Computed values

With hybrid DFT (HSE06), we obtain for ordered In2.5Ga0.5Se4 (space group No. 82) (remark: doubtful: it includes the strain energy of another functional's geometry) a formation energy from the elements of -0.54 eV atom⁻¹.